Computed values

clean Al(100) surface after addition of 18.9 Cl/nm², recoil ejection of AlCl2 from the surface, whole AlCl2 group kicked along the outward surface normal, 2 Al–Cl bonds to the surface, group's Al atom 1.30 Å below the topmost atom, 1.27 nm² cell, 0 K
functional: r2SCAN molecular dynamics
remark: this method missed its lab check on differences between elements' cohesive energies; may be off, as the trajectory didn't conserve energy well; the threshold for a recoil of one of its atoms alone could be quite different
threshold recoil energy (at which the Al leaves as AlCl3): 2.29 eV

rearranged form of fluorinated wurtzite ZnO(10-10), with F, recoil ejection of F from the surface, outermost F atom with 2 F-Zn bonds to the surface, recoil along the outward surface normal, 1.34 nm² cell, 0 K
functional: r2SCAN molecular dynamics
remark: not checked against measurements
threshold recoil energy: 5.73 eV
ratio of the threshold recoil energy to the frozen-atom removal energy: 1.03

ML MoS2:Cl (Cl in place of S, 1.4 per nm²), recoil ejection of MoCl from the surface, kick along the outward normal to the entire MoCl group with the ligands it shares with neighbours, 5 Mo–S and 2 Cl–Mo surface bonds, Mo 1.77 Å beneath the top atom, cell area 1.40 nm², 0 K
functional: r2SCAN molecular dynamics
remark: not checked against measurements; it probably has to squeeze past another atom; the threshold for a recoil of one of its atoms alone could be quite different
threshold recoil energy: 14.9 eV
ratio of the threshold recoil energy to the frozen-atom removal energy: 1.39

monoclinic HfO2(-111) after chlorination, with terminal and bridging Cl densities of 2.3 and 6.9 per nm², recoil ejection of O from the surface, O recoil perpendicular to and away from the surface, site 3.14 Å below the outermost atom, 4 O–Hf surface bonds, cell area 1.31 nm², 0 K
functional: r2SCAN molecular dynamics
remark: not checked against measurements; it probably has to squeeze past another atom
threshold recoil energy: 13.4 eV
ratio of the threshold recoil energy to the frozen-atom removal energy: 1.41

reconstructed amorphous SiO2 with free OH, plus 5.5 HF per nm², recoil ejection of HF from the surface, centre-of-mass kick of HF away from the surface along its normal, not covalently bonded, F lying 2.78 Å below the highest atom, 1.45 nm² cell, 0 K
functional: r2SCAN molecular dynamics
remark: not checked against measurements; may be off, as the trajectory didn't conserve energy well; a learned potential made the glass; the threshold for a recoil of one of its atoms alone could be quite different
threshold recoil energy: 1.09 eV
ratio of the threshold recoil energy to the frozen-atom removal energy: 1.45

bare amorphous Al2O3, recoil ejection of Al from the surface, kick along the outward normal to the Al atom, which has 4 Al-O bonds to the surface and lies 1.23 Å below the highest atom, 1.11 nm² cell at 0 K
functional: r2SCAN molecular dynamics
remark: not checked against measurements; it probably comes clear as an ion, and the cost of making it neutral is counted; a learned potential made the glass
threshold recoil energy: 19.1 eV
ratio of the threshold recoil energy to the frozen-atom removal energy: 1.25

HCl-modified H-Si(110) (originally one H on each top Si, 4.8 HCl/nm² added), recoil ejection of SiHCl2 from the surface, T = 0 K, supercell area 1.25 nm², outward normal recoil of the whole SiHCl2 species, with its Si atom 1.91 Å deeper than the topmost atom and 1 Si–Si bond to the surface
functional: r2SCAN molecular dynamics
remark: this method missed its lab check on differences between elements' cohesive energies; may be off, as the trajectory didn't conserve energy well; the threshold for a recoil of one of its atoms alone could be quite different
threshold recoil energy: 4.74 eV
ratio of the threshold recoil energy to the frozen-atom removal energy: 1.65